DFT results

In_Ir (q = 0) in Mg3Ir2RhIn3 (#189) (27-atom cell, chemical potentials of the pure elements) was studied in r2SCAN+SOC (remark: doubtful: it includes the strain energy of another functional's geometry), where its E_f equals 0.59 eV.

A neutral Ag-on-Mg antisite in MgAg5Zn2 (I4/mcm) (32-atom cell, from the pure elements) was studied in r2SCAN-L (remark: doubtful: it includes the strain energy of another functional's geometry), where its E_f equals 0.36 eV.

Within mBEEF, Va_Nb (q = 0) in NbMoSi (#62) (24-atom cell, chemical potentials of the pure elements) (remark: doubtful: it includes the strain energy of another functional's geometry) is found to have an E_f of 3.00 eV.

Within r2SCAN, Ga_Li (q = 0) in LiZn2GaSe4 (#121) (40-atom cell, chemical potentials of the pure elements) is found to have an E_f of 3.55 eV.

A neutral Ta-on-In antisite in Ta3In (Pm-3n) (32-atom cell, Ta-rich) was studied in SOGGA11 (remark: doubtful: it includes the strain energy of another functional's geometry), where its E_f equals -0.94 eV.

Within r2SCAN+SOC, Va_P (q = 0) (site 6 of 7) in Ta3Nb2Mo2P7 (#156) (42-atom cell, chemical potentials of the pure elements) (remark: doubtful: it includes the strain energy of another functional's geometry) is found to have an E_f of 4.38 eV.

Within PBEsol, Va_Si (q = 0) (next to 3 Hf and 6 Pd) in HfPdSi (#157) (27-atom cell, chemical potentials of the pure elements) is found to have an E_f of 1.82 eV.

I_i (q = 0) in BeCu2I4 (#121) (35-atom cell, chemical potentials of the pure elements) was studied in r2SCAN, where its E_f equals 2.18 eV.

Within r2SCAN+rVV10, a neutral Sn-on-Hf antisite in Hf2Fe3Sn (P63/mmc) (36-atom cell, from the pure elements) is found to have an E_f of 1.06 eV.

Within LDA, Va_Al (q = 0) (11-fold site) in Ag2Cu3Al8 (#65) (26-atom cell, chemical potentials of the pure elements) (remark: doubtful: it includes the strain energy of another functional's geometry) is found to have an E_f of 0.59 eV.

Va_Se (q = 0) (site 1 of 2) in Cd5ZnSe2Te4 (#156) (48-atom cell, chemical potentials of the pure elements) was studied in PBEsol, where its E_f equals 2.65 eV.

Within PBEsol, Ga_La (q = 0) in La2Pt3InGa4 (#115) (30-atom cell, chemical potentials of the pure elements) is found to have an E_f of 3.74 eV.